Calculated properties

HSE06 hybrid DFT gives Ti2InC in P63/mmc (+3.6% biaxial strain in the (10-10) plane) a density of states within about 0.2 eV of the Fermi level of 0.236 states/eV per atom.